HSE06 gives CrTe3O12 (P21) a calculated smallest direct gap of 2.89 eV and a calculated E_gap with SO coupling of 2.88 eV.